First-principles data

Crystal; System; Method; Remark; Result
Ru(0001)-(2×2)-O (0.25 ML, hcp sites); "reaction HfCp(NMe2)3 → C11H22HfN3* + H* (by C-H scission, on the surface's metal atoms; HfCp(NMe2)3 = (cyclopentadienyl)tris(dimethylamido)hafnium), 1.01 nm² cell"; rev-vdW-DF2//r²SCAN+rVV10; "r2SCAN+rVV10 missed its lab check on barriers; crowded by its periodic images"; transition-state energy relative to the separated reactants -1.48 eV
(0001) surface of wurtzite CoO bearing 5.7 bridging OH groups per square nanometre, representing cobalt native oxide; "reaction O-H* + Ru(EtCp)2 → O-Ru(EtCp)* + EtCpH (Ru(EtCp)2 = bis(ethylcyclopentadienyl)ruthenium) at a full inhibitor layer of 3-hexyne (bound by hexyne + H* → C6H11*; 2.8 per nm²), 1.40 nm² cell"; r²SCAN+rVV10; "not checked against measurements; from a constrained structure, not a true saddle"; "transition-state energy relative to the separated reactants 6.82 eV; activation energy from the adsorbed state 7.48 eV; ΔE‡ shift of the TS level by the inhibitor (inhibited − uninhibited, best site on each) 5.98 eV"
bare Co(0001) surface; reaction RuCp2 → Ru(C5H5)* + C5H5* (RuCp2 = bis(cyclopentadienyl)ruthenium), 0.84 nm² cell; rev-vdW-DF2//r²SCAN+rVV10; "r2SCAN+rVV10 missed its lab check on barriers; a higher saddle may lie on the way; crowded by its periodic images"; transition-state energy relative to the separated reactants -0.48 eV
amorphous Al2O3 with 7.2 OH per nm²; "reaction O-H* + MoO2Cl2 → O-MoO2Cl* + HCl at a full inhibitor layer of (dimethylamino)dimethyl(3,3,3-trifluoropropyl)silane (bound by SiMe2(C2H4CF3)(NMe2) + H* → SiC5H10F3* + C2H7N; 1.8 per nm²), 1.11 nm² cell"; optB88-vdW//r²SCAN+rVV10; "not checked against measurements; from a constrained structure, not a true saddle; one patch of a glass that a learned potential made; the slab has a lower form"; "transition-state energy relative to the separated reactants 0.40 eV; activation energy from the adsorbed state 0.96 eV"